Calculated properties

Formula; Symmetry; Method; Magnetic moment per atom [Bohr magnetons per atom]
TiMnSr3O7; I4mm; r2SCAN+U; 0.00
AlBe4Ir; F-43m; DFT (r2SCAN); 0.00
La3Zr5N8; R-3m; DFT (r2SCAN); 0.00
CuPtBa2; Amm2; DFT (r2SCAN); 0.00